Simulation summary

Q: What does r2SCAN+rVV10 give for the reaction NH2(surface) + HF(g) → F(surface) + NH3(g) on α-cristobalite SiO2(101), reconstructed and bearing NH2, with 4.9 NH2 nm⁻² replaced by F (surface unit cell of 1.63 nm²) (remark: not checked against measurements; a rebuilt layer, which a real surface needn't reach; the surface is metastable, as it has a lower form)?
A: The mean reaction energy (from zero up to this coverage) is -0.82 eV and the mean reaction energy (from 3.7 per nm² up to this coverage) is -0.77 eV.

Task: estimate the HSE06//r2SCAN+rVV10 result for the reaction O(surface) + F2(g) → 2 F(surface) + 1/2 O2(g) on rearranged form of fluorinated α-Al2O3(1-102), with terminal F and bridging F, after replacing 0.8 O per nm² by 2 F each (surface unit cell of 1.22 nm²) (remark: not checked against measurements; a rebuilt layer, which a real surface needn't reach).
Answer: mean reaction energy (from zero up to this coverage) -4.39 eV

Q: What does rev-vdW-DF2//r2SCAN+rVV10 give for the reaction N(surface) + 3 HF(g) → 3 F(surface) + NH3(g) on initially bare ZrN(100), after replacing 2.4 N per nm² by 3 F each (0.84 nm² cell) (remark: not checked against measurements)?
A: The mean reaction energy (from zero up to this coverage) is -4.03 eV and the mean reaction energy (from 1.2 per nm² up to this coverage) is -4.06 eV.

Task: estimate the r2SCAN+rVV10 result for the reaction O(surface) + F2(g) → 2 F(surface) + 1/2 O2(g) on F-substituted anatase TiO2(001), with 5.5 O/nm² of the initially bare surface replaced by 2 F per O (surface unit cell of 1.28 nm²) (remark: not checked against measurements; the starting surface has a lower form).
Answer: mean reaction energy (from zero up to this coverage) -5.21 eV

Task: estimate the rev-vdW-DF2//r2SCAN+rVV10 result for the reaction H2O(g) → O(surface) + H2(g) on H-passivated Ge(100)-(2×1), one H per dimer atom, with 1.6 O per nm² adsorbed (surface unit cell of 1.28 nm²) (remark: r2SCAN+rVV10 missed its lab check on metals; a rebuilt layer, which a real surface needn't reach).
Answer: mean reaction energy (from zero up to this coverage) -0.10 eV

Q: What does HSE06//r2SCAN+rVV10 give for the reaction HF(g) → HF(surface, split or whole) on GaN(0001), with OH on three in four of the top Ga atoms and H2O on the rest, after adsorbing 3.8 HF per nm² (1.05 nm² cell) (remark: not checked against measurements; a rebuilt layer, which a real surface needn't reach; the polar slab has an unscreened field; the starting surface has a lower form)?
A: The mean reaction energy (from zero up to this coverage) is -1.39 eV and the mean reaction energy (from 1.9 per nm² up to this coverage) is -1.17 eV.

Q: What does RPBE//r2SCAN+rVV10 give for the reaction HBr(g) → HBr(surface, split or whole) on pristine monoclinic ZrO2(-111) slab after adding 10.5 HBr per nm² as adsorbate (surface unit cell of 1.33 nm²) (remark: not checked against measurements; a rebuilt layer, which a real surface needn't reach)?
A: The mean reaction energy (from zero up to this coverage) is -0.27 eV and the mean reaction energy (from 6.8 per nm² up to this coverage) is 0.23 eV.

Task: estimate the RPBE//r2SCAN+rVV10 result for the reaction HCl(g) → HCl(surface, split or whole) on HCl-adsorbed rutile GeO2(110) (surface density 3.7 HCl nm⁻², no preadsorbed species) (surface unit cell of 1.07 nm²) (remark: not checked against measurements; sensitive to the slab's thickness).
Answer: mean reaction energy (from zero up to this coverage) -0.68 eV and mean reaction energy (from 2.8 per nm² up to this coverage) -0.03 eV

Task: estimate the RPBE//r2SCAN+rVV10 result for the reaction N(surface) + 3/2 Br2(g) → 3 Br(surface) + 1/2 N2(g) on initially bare β-Si3N4(10-10) surface after substitution of 3 Br for each of 2.3 N atoms per nm² (surface unit cell of 1.32 nm²) (remark: not checked against measurements; a rebuilt layer, which a real surface needn't reach).
Answer: mean reaction energy (from zero up to this coverage) -4.23 eV

Task: estimate the r2SCAN+rVV10 result for the reaction HCl(g) → Cl(surface) + 1/2 H2(g) on Ru(10-10) slab, initially bare, with Cl surface coverage of 2.2 atoms per square nanometre (surface unit cell of 0.92 nm²) (remark: this method missed its lab check; its electronic state is in doubt; r2SCAN+rVV10's magnetism here may be an artefact).
Answer: mean reaction energy (from zero up to this coverage) -1.87 eV

Q: What does rev-vdW-DF2//r2SCAN+rVV10 give for the reaction HF(g) → F(surface) + 1/2 H2(g) on initially bare Ag(100), after adsorbing 9.0 F per nm² (1.33 nm² cell) (remark: r2SCAN+rVV10 missed its lab check)?
A: The mean reaction energy (from zero up to this coverage) is 0.27 eV.

Task: estimate the rev-vdW-DF2//r2SCAN+rVV10 result for the reaction H(g) → H(surface) on diamond(111), with one H on each top C atom, after adsorbing 4.6 H per nm² (0.88 nm² cell) (remark: r2SCAN+rVV10 missed its lab check on metals; a rebuilt layer, which a real surface needn't reach).
Answer: mean reaction energy (from zero up to this coverage) -1.59 eV